Calculated properties

FeIr3 [#221], biaxial ε_∥ = +1.5%, (111) plane
functional: BEEF-vdW
near-Fermi-level density of states (DOS, window half-width ≈ 0.4 eV): 1.098 states/eV per atom
highest spin moment of any atom: 2.596 μB

Zr4NiPt3Ge4 [#6], uniaxial [010] strain of +1.5%
functional: r2SCAN
near-Fermi-level density of states (DOS, window half-width ≈ 0.4 eV): 0.305 states/eV per atom
strain energy E_s: 2.155 meV atom⁻¹
σ (uniaxial, tension positive): 2.829 GPa

MnCuCo4Sn2 [#123], biaxial ε_∥ = +1.5%, (001) plane
functional: PBEsol
near-Fermi-level density of states (DOS, window half-width ≈ 0.4 eV): 0.905 states/eV per atom
spin polarisation in the vicinity of the Fermi level: -14.99 %
highest spin moment of any atom: 3.079 μB
strain energy E_s: 0.164 meV atom⁻¹
mean in-plane normal stress in the tension-positive convention: 0.393 GPa

Ti4CoCu8Al3 [#123]
functional: LDA
near-Fermi-level density of states (DOS, window half-width ≈ 0.4 eV): 0.883 states/eV per atom
spin polarisation in the vicinity of the Fermi level: -12.03 %
highest spin moment of any atom: 1.179 μB

NbMoSi2C4 [P3m1]
functional: PBEsol
near-Fermi-level density of states (DOS, window half-width ≈ 0.4 eV): 0.423 states/eV per atom

YNi4B [#191]
functional: r2SCAN
near-Fermi-level density of states (DOS, window half-width ≈ 0.4 eV): 0.558 states/eV per atom

Mn2Rh3Ge [#194]
functional: PBEsol
remark: not the ground state
near-Fermi-level density of states (DOS, window half-width ≈ 0.4 eV): 0.700 states/eV per atom
spin polarisation in the vicinity of the Fermi level: 12.82 %
Voigt–Reuss–Hill shear modulus: 59.25 GPa
isotropic Young's modulus in the Voigt–Reuss–Hill (VRH) scheme: 160.2 GPa
elastic constant C11: 277.4 GPa
elastic constant C12: 123.6 GPa

Hf4Zr4Mo3WIr4 [#215], biaxial ε_∥ = +3%, (001) plane
functional: AM05
near-Fermi-level density of states (DOS, window half-width ≈ 0.4 eV): 0.860 states/eV per atom

HfMoSn2S8 [#12], under biaxial strain of +1.6% in the (001) plane, other dimensions fixed
functional: r2SCAN-L
near-Fermi-level density of states (DOS, window half-width ≈ 0.4 eV): 0.461 states/eV per atom

Y2Al3GaN6 [#99], external pressure of 5 GPa
functional: r2SCAN
near-Fermi-level density of states (DOS, window half-width ≈ 0.4 eV): 0.049 states/eV per atom

V4Ru8Ga3Si [#47]
functional: SCAN+rVV10
near-Fermi-level density of states (DOS, window half-width ≈ 0.4 eV): 0.470 states/eV per atom

Zr4Ti4CuAg3 [#8], biaxial ε_∥ = +3%, (010) plane
functional: LDA
near-Fermi-level density of states (DOS, window half-width ≈ 0.4 eV): 0.949 states/eV per atom